Calculated properties

formula; system; functional; remark; result
substitutional N on the Ge/Si site at the CoSi2(001)/Si0.5Ge0.5(001) interface; 1.62 × 10¹⁴ atoms per square centimeter; r²SCAN; "another sort of site lies lower; the contact is strongly strained; an idealized interface; this method failed its lab check"; "energy relative to the main interface site (in place of Si, in the first atomic layer of CoSi2) 0.00 eV; energy relative to the main interface site (in place of Co, in the interior of CoSi2) 1.65 eV; energy relative to the main interface site (as an interstitial, in the interior of CoSi2) 1.61 eV; energy relative to the main interface site (in place of Si, in the interior of CoSi2) 4.19 eV"
GaAsP (P fraction 0.875)/GaP, coherently strained to (001)-oriented GaAs0.625P0.375; -; HSE06 with spin–orbit coupling; -; "electron barrier from the first layer into the second -0.071 eV; hole barrier from the first layer into the second 0.050 eV; computed first layer's gap 1.853 eV; computed second layer's gap 1.832 eV"
amorphous Ga0.9Lu0.1O1.5 on a 4H-SiC substrate; -; r²SCAN; a learned potential made the glass; "insulator density 5.536 g/cm³; insulator's optical permittivity 3.438"
TiSi2 on AlSb(001); -; r²SCAN; -; interface energy 1.32 J/m²